First-principles data

compound	system	method	remark	log10 of the rate constant of the forward reaction in s⁻¹ at 200 °C	log10 of the rate constant of the forward reaction in s⁻¹ at 300 °C	log10 of the rate constant of the forward reaction in s⁻¹ at 400 °C
*MoCl$_{5}$ → *MoCl$_{4}$ + *Cl on Mo(321) predosed with silicon to 5.4 atoms nm⁻²	cell cross-section 1.11 nm^2	harmonic transition-state theory on RPBE//rev-vdW-DF2	an adsorbed state may be short-lived; it may split as it lands; may be too fast, as any rise to the separated fragments isn't counted	11.7	11.8	11.9